DFT results

| crystal | symmetry | case | theory | remark | result |
|---|---|---|---|---|---|
| spinel magnesium scandium sulfide | - | interstitial S (Sᵢ) | r2SCAN with HSE06 band edges | - | number of unpaired electrons (q = +2) 0.00; number of unpaired electrons (q = +1) 1; number of unpaired electrons (q = 0) 0.00; number of unpaired electrons (q = -2) 0.00 |
| monoclinic zirconium oxide | P2₁/c | La–Si defect pair (LaZr–SiZr) | HSE06 | - | net spin magnetic moment m_s at defect charge 0 1 μB; net spin magnetic moment m_s at defect charge -1 0 μB |
| barium magnesium antimonide (BaMg₂Sb₂) | P3̄m1 | interstitial Mg (Mgᵢ), growth conditions most conducive to defect formation | r2SCAN+rVV10 with HSE06 band edges | further charges may be stable | midgap formation energy 0.59 eV |
| intermetallic SrCaSn | Pnma | interstitial Sr (Srᵢ) | r2SCAN with HSE06 band edges | further charges may be stable | (2+/+) CTL above the VBM 0.64 eV; (2+/+) CTL below the CBM 0.03 eV; (+/0) CTL above the VBM 0.66 eV; (+/0) CTL below the CBM 0.01 eV |
| strontium bismuth vanadium oxide (Sr₂BiV₃O₁₁) | P1̄ | - | r²SCAN | - | first-neighbor distance r(V–O) 1.65 Å; first-neighbor distance r(Bi–O) 2.20 Å; first-neighbor distance r(Sr–O) 2.44 Å |
| NaHSeO4 | P21/c | (001) surface, ending in Na over O | r²SCAN | - | Δz of surface Na (positive away from the slab center) -0.26 Å |
| barium titanium antimonide (Ba₄TiSb₄) | P4₂/nmc | substitutional La impurity at the Ba site (LaBa), growth conditions most conducive to defect formation | r2SCAN+rVV10 with HSE06 band edges | - | formation energy at the VBM for charge state +1 0.04 eV; formation energy at the VBM for charge state 0 0.80 eV; formation energy at the VBM for charge state -1 2.00 eV |
| monoclinic gallia | - | vacancy–H defect pair (v_Ga–Hᵢ) | HSE06 | v_Ga–H_i can rearrange into a lower defect | metastable (0/-) CTL above the VBM 1.09 eV; metastable (0/-) CTL below the CBM 3.10 eV |
| Sr7Hf(BO3)6 | R-3 | Sr on Hf's site | HSE06 | further charges may be stable | (-/2-) CTL above the VBM 1.23 eV; (-/2-) CTL below the CBM 4.90 eV |
| nickel niobate(110) slab | Pbcn | top layer O, then O and NiNb | r2SCAN+U | - | γ_surf 1.2 J/m2 |
| paraelectric hexagonal YMO | - | - | r2SCAN+U | - | formation enthalpy -3.0 eV per atom |
| defect chalcopyrite zinc thiogallate | - | S on the Zn site (SZn) | DD-RSH-CAM | - | (4+/3+) CTL above the VBM 0.07 eV; (4+/3+) CTL below the CBM 4.08 eV; (+/0) CTL above the VBM 1.06 eV; (+/0) CTL below the CBM 3.10 eV; (0/2-) CTL above the VBM 2.58 eV; (0/2-) CTL below the CBM 1.57 eV |